* SiC (I-4m2, tetragonal), Bi<sub>Si</sub>, under +0.5% of biaxial strain in the (001) plane, 1 in 16: optB88-vdW calculated widest gap near the Fermi level 1.530 eV, calculated gap between filled and empty levels 0.000 eV; vs experiment: undoped SiC (phase not stated): band gap = 3.0 eV (indirect)
* ScAlO<sub>3</sub> perovskite (Pnma, orthorhombic), Hf<sub>Sc</sub>, 25% Hf: RPBE (remark: doubtful) net spin moment of the cell 1 μB
* SrLi3 (Fm-3m): PET-OMAD-S (machine-learned potential) volume 29.1 Å³ per atom
* Ga<sub>4</sub>As<sub>3</sub>P (P-43m, cubic): GFN1-xTB (tight binding) volume 23.6 Å³ per atom
* SnGe<sub>4</sub>Si<sub>7</sub> (P1, triclinic), As<sub>Ge</sub> (site 1 of 4), 1 in 8: r2SCAN lattice constant a 3.944 Å, lattice constant b 6.887 Å, lattice constant c 10.46 Å, mean distance from the doped site to its 4 nearest neighbours 2.511 Å, change in volume per atom -0.323 %
* B2PN (P-4m2): mBJ calculated widest gap near the Fermi level 1.397 eV, calculated gap between filled and empty levels 1.397 eV
* Ca3Hg3AsP2 (P-62m): revPBE density of states within about 0.4 eV of the Fermi level 0.389 states/eV per atom
* CrCo2Al (Fm-3m), (110) surface, 4.0 Å film: PBEsol magnetic moment 0.00 μB per atom